Simulation summary

- isolated neutral Rh–Ta diatomic system, most stable electronic state found, E = 0 for the dissociated atoms: scalar-relativistic LDA (remark: not checked against measurements) pair potential V(r) at r = 0.35 Å 10855.6 eV, pair potential V(r) at r = 0.4 Å 7416.0 eV, pair potential V(r) at r = 0.45 Å 5148.2 eV, pair potential V(r) at r = 0.5 Å 3615.4 eV, pair potential V(r) at r = 0.6 Å 1920.2 eV, pair potential V(r) at r = 0.7 Å 1088.2 eV
- Ga2O3 with an amorphous structure, O atom (bonded to 3 Ga; 3.63 Å from the defect) at interstitial H (charge +1; as a hydroxyl; nearest metals Ga at 2.3 Å, Ga at 2.4 Å, Ga at 2.4 Å, Ga at 2.8 Å and Ga at 3.0 Å): r2SCAN (remark: such values missed their lab check; a learned potential made the glass) electric quadrupole coupling constant C_Q of the O-17 nucleus -5.74 MHz, electric field gradient asymmetry parameter 0.58
- isolated neutral In–Xe diatomic system, most stable electronic state found, E = 0 for the dissociated atoms: scalar-relativistic PBE0 (remark: not checked against measurements) pair potential V(r) at r = 2.4 Å 2.255 eV, pair potential V(r) at r = 2.6 Å 1.145 eV, pair potential V(r) at r = 2.8 Å 0.557 eV, pair potential V(r) at r = 3 Å 0.249 eV, pair potential V(r) at r = 3.25 Å 0.069 eV, pair potential V(r) at r = 3.5 Å -0.001 eV
- IGZO (R3m), arsenic incorporated on the zinc sublattice (As_Zn), ordered host, defect charge +3, defect density 1E20/cm³, carrier scattering of phonons omitted, direction-averaged: HSE06 (partly with r2SCAN force constants) + T-matrix and Boltzmann transport (remark: the same calculation in r2SCAN missed its lab check on dopants that give free carriers; the defect's scattering is probably a little low; the real, disordered material conducts heat much less well) lattice thermal conductivity (LTC) at T = 200 K 26.2 W/m·K, lattice thermal conductivity (LTC) at T = 400 K 13.1 W/m·K, lattice thermal conductivity (LTC) at T = 600 K 8.90 W/m·K
- substrate-free ultrathin film of anatase-type TiO2 (parent space group I41/amd, (001) orientation, 6 cation layers), 2×2 slab model with a 57 Å² cross section, 1 H2O added to each of its two faces: r2SCAN+rVV10 (remark: not checked against measurements; sensitive to the arrangement of H; the k-mesh can miss a band edge) E_vac − E_CBM(bulk) averaged over both faces 4.54 eV
- amorphous HfO2 surface bearing 6.7 OH groups per nm², H2O adsorbed on a full inhibitor layer of methanesulfonic acid (bound by MeSO3H + OH* → CH3SO3* + H2O; 4.2 per nm²), cell footprint 1.19 nm²: transition-state theory on HSE06-D3(BJ)//r2SCAN+rVV10 (remark: r2SCAN+rVV10 missed its lab check on layers' densities and losses; one patch of a glass that a learned potential made) Arrhenius E_des for intact molecular desorption at 250 °C 0.75 eV, log10 of the first-order rate constant for molecular desorption in s⁻¹ at 150 °C 7.7, log10 of the first-order rate constant for molecular desorption in s⁻¹ at 250 °C 9.4, log10 of the first-order rate constant for molecular desorption in s⁻¹ at 350 °C 10.5, log10 of the first-order rate constant for molecular desorption in s⁻¹ at 450 °C 11.3
- electron-attachment-induced fragmentation of vapor-phase RhF4 into RhF3⁻ and neutral F: B2GP-PLYP-D3(BJ)//ωB97X-D3(BJ) (remark: not checked against measurements; a ground state's spin is unsure) thermochemical reaction threshold ΔE(0 K) -0.81 eV
- Ru(0001), with a quarter layer of O in hcp hollows (2×2), surface Ru atom (bonded to 2 O and 9 Ru, and to Ti of the adsorbate; 1.3 Å below the adsorbate-free surface's top heavy atom) beside reacted TiCl4 (split into Cl3Ti (on O and Ru) and Cl (on Ru)), coverage 0.99 per nm²: r2SCAN on r2SCAN+rVV10 geometries (remark: other products may be lower) ground-state QTAIM charge of Ru 0.22 e, Q_Bader of Ru (final state, incl. core-hole charge) -0.09 e
- initially pristine TiN (100), with 1.4 N per nm² replaced by O, removal of one surface atom as NO(g), simulation cell with a 0.71 nm² cross-section parallel to the surface: r2SCAN+rVV10 (remark: not checked against measurements; an upper bound) E_rem, lowest value among the sites found, any ligands sourced from the surface 10.19 eV
- alpha-germanium monotelluride (R3m), aluminum incorporated on the germanium sublattice (Al_Ge): HSE06 (remark: a charge may not be stable; this method missed its lab check on levels) zero-phonon transition energy for hole capture by the q = -1 defect 0.38 eV, dFC (hole capture, initial charge state -1) 0.10 eV, luminescence band maximum for radiative capture of a hole by the defect with charge -1 0.28 eV, emission bandwidth at room temperature for hole capture by a center of charge -1 0.17 eV
- H-covered 4H-SiC(000-1) with bilayer steps, apart from the reacting sites, reaction C2H4(g) → C2H4* (addition to dangling bonds; one C atom bonds to each site) at an atom of a step's edge and the lower terrace's nearest (bare Si and bare C), cell cross-section 2.62 nm² parallel to the surface: RPBE//r2SCAN+rVV10 (remark: not checked against measurements) reaction energy with the separated reactants as the zero of energy, to the product -2.66 eV
- clean Si(001)-(2×1) under −1.5% biaxial strain, reaction SiH2Cl2(g) → SiHCl2* + H* (dissociative adsorption) at the two atoms of one dimer (bare Si and bare Si), cell cross-section 2.29 nm² parallel to the surface: transition-state theory on rev-vdW-DF2//r2SCAN+rVV10 (remark: r2SCAN+rVV10 missed its lab check on barriers) base-10 logarithm of the rate constant (s⁻¹) at 800 °C, with the adsorbed state as the initial state 10.3, base-10 logarithm of the rate constant (s⁻¹) at 1000 °C, with the adsorbed state as the initial state 10.5
- W(110) (clean surface), surface W atom (bonded to 10 W, and to Si and Cl of the adsorbate; 0.1 Å above the adsorbate-free surface's top heavy atom; one of 2 alike) beside reacted SiH2Cl2 (split into SiH2 (on W) and 2 × Cl (on W)), surface coverage 0.88 nm⁻²: r2SCAN+rVV10 (remark: other products may be lower) length of the shortest tungsten–tungsten bond 2.71 angstrom, d_max(W–W) 3.27 angstrom, surface–adsorbate W–Si bond length 2.48 angstrom, surface–adsorbate W–Cl bond length 2.59 angstrom
- gaseous Ge(SH)4⁻, doublet, anion of: tetrakis(sulfanyl)germane: ωB97X-D3(BJ) shortest central atom–ligand distance d(Ge–S) 2.281 angstrom, max. central atom-ligand distance d(Ge-S) 2.433 angstrom, smallest angle subtended at germanium by two bonded sulfur atoms 91 degrees, ∠(S–Ge–S)_max 162 degrees
- Mo3Te4 (R-3), r2SCAN structure: PBEsol + Boltzmann transport with a constant mean free path (remark: the same calculation in r2SCAN missed its lab check; the mean Hall coefficient's sign depends on the scattering that is assumed) ordinary RH (B ∥ a, B → 0, 295 K) -33.0 ×10⁻¹⁰ m³/C, ordinary Hall coefficient R0 in the low-field limit (T = 295 K, H ∥ c, negative for electrons) 56.3 ×10⁻¹⁰ m³/C, directionally averaged low-field Hall coefficient R0 at T = 295 K -3.23 ×10⁻¹⁰ m³/C
- cubic Sc2O3 (Ia-3), interstitial H next to interstitial H, in its lowest form at each charge: DD-r2SCAN (remark: the pair may not be bound; not checked against measurements) lowest diagonal component of the elastic dipole tensor in its principal axes, for charge state +2 and a Fermi level at the valence band edge (positive if it swells the crystal) 4.4 eV, middle of the three eigenvalues of the elastic dipole P, charge state q = +2, Fermi level pinned at the VBM, P > 0 for expansion 6.0 eV, P1 in the +2 charge state for EF = Ev (elastic dipole principal values ordered P1 ≥ P2 ≥ P3, positive for dilatation of the crystal) 9.0 eV
- saturated GaN(10-10) with one Ga–OH bond per topmost Ga and one N–H bond per topmost N, band of the O-H stretch of weakly hydrogen-bonded OH bonded to Ga (6 modes per cell), cell covering 1.0 square nanometres: rev-vdW-DF2 mean bond length ⟨r⟩ of the stretching bonds 0.979 angstrom
- Ir (Fm-3m), in shear on (001) along [110], other stresses relaxed: r2SCAN (remark: not checked against measurements; in r2SCAN an instability sets in before the peak) engineering shear strain at peak shear stress 17.5 %
- unimolecular decomposition of GaH(OH)(g) to Ga(OH)(g) and H(g): ωB97M-V//ωB97X-D3(BJ) (remark: not checked against measurements) D_0 0.99 eV
- gas-phase dissociative electron attachment e⁻ + c-C4HF7 → c-C4F7 + H⁻, parent molecule: heptafluorocyclobutane: B2GP-PLYP-D3(BJ)//ωB97X-D3(BJ) (remark: not checked against measurements) thermochemical reaction threshold ΔE(0 K) 3.64 eV
- elementary step Ti(N(CH3)2)2Cl2* + AlH(CH3)2* → Ti(N(CH3)2)2Cl* + AlH(CH3)2Cl* over the Al-terminated (110) surface of γ-TiAl: optB88-vdW//rev-vdW-DF2 (remark: the same calculation in rev-vdW-DF2 missed its lab check; the saddle is only one stage's, and another may be higher; DFT didn't follow the whole path) ΔE‡ from the separately adsorbed reactants 0.68 eV
- Cd-substituted GaAs (F-43m, Ga-site dopant fraction 6.25%, dopant concentration 1.4×10²¹ cm⁻³), periodic neutral impurities, r2SCAN lattice of the undoped host, spin-orbit coupling neglected: HSE06 on r2SCAN geometries (remark: not checked against measurements) impurity potential seen by holes 0.29 eV from EV at a crystal momentum transfer of 0.78 Å⁻¹ (rms matrix element × V_cell) 95 eV Å³
- aqueous conversion of [YF(H2O)7]²⁺ (dodecahedral, singlet) to [YF(H2O)6]²⁺ (pentagonal bipyramidal, singlet), any H2O consumed or released counted as liquid water: PBE0-D3(BJ)/SMD//B3LYP-D4 with no outer waters (remark: not checked against measurements) standard Gibbs energy change (ΔG°, 25 °C) 9.6 kJ/mol
- wurtzite AlN co-doped with Zn (8.33% of cation sites) and Si (8.33% of cation sites), (0001) film, biaxial strain ε = -2%, one quasi-random cation arrangement in an Al40Zn4Si4N48 cell: LDA (remark: not checked against measurements) longitudinal wave velocity along the c axis at constant electric displacement 10.95 km s⁻¹